Calculated properties

r²SCAN gives HfTaTi₂N₄ (I4̄m2, tetragonal) (remark: without LO-TO splitting) a highest zone-center phonon frequency of 583 cm-1.
PBEsol gives AgCuAl (F-43m) (remark: without LO-TO splitting) a highest zone-center phonon frequency of 244 cm-1.